DFT results

Crystal, System, Method, Remark, Core-level C 1s binding-energy shift (relative to C bonded to 3 H and C in gaseous Hf(NEtMe)4) [eV]
α-cristobalite SiO2(101) with 4.9 F per nm², "C atom (bonded to 3 H and C; C-C 1.53 Å; one of 3 alike) of intact adsorbed Hf(NEtMe)4, coverage 0.61 per nm²", HSE06 ΔSCF on r²SCAN+rVV10 geometries, not checked against measurements, 0.52